compound; space group; case; method; highest spin magnetic moment among all atomic sites [μ_B]
Li₂MnSnSe₄; I4̄, tetragonal; biaxial ε∥ = +3%, (001) plane; TASK; 4.532